MgCd2HgSe4 (#121), -2.4% biaxial strain in the (001) plane / DFT-LDA / theoretical E_gap: 0.5 eV
AgB (I4/mmm) / DFT (PBEsol) / D(E) averaged from about 0.2 eV below to about 0.2 eV above E_F: 0.267 states/eV per atom / average Fermi velocity: 8.599 10⁵ m/s / intraband plasma frequency ω_p (isotropic average): 6.205 eV / intraband plasma energy for polarisation parallel to the basal plane: 6.770 eV / ω_p ∥ c: 4.883 eV / ρ × λ (directional average): 11.31 10⁻¹⁶ Ω m²